Calculated properties

1. YSc2Al6 in P6/mmm: DFT-PBEsol (remark: without LO-TO splitting) highest zone-center phonon 420 cm-1
2. Sc2RuNi in P4/mmm: DFT-PBEsol (remark: without LO-TO splitting) highest zone-center phonon 322 cm-1